{"formula": "Ba1 Mo1 O4", "sg": "Pna21", "xc": "r²SCAN+U", "magnetic moment [μB/atom]": 0.00}
{"formula": "Cd2 Nb2 O7", "sg": "Fd-3m", "xc": "DFT (r2SCAN)", "magnetic moment [μB/atom]": 0.00}
{"formula": "Al1 Cd1 F6 Li1", "sg": "P6322", "xc": "vdW-DF-cx", "magnetic moment [μB/atom]": 0.00}
{"formula": "Cs15Ca16VI16Br32", "sg": "Cm", "xc": "r²SCAN0", "remark": "the magnetic order is undecided", "magnetic moment [μB/atom]": 0.05}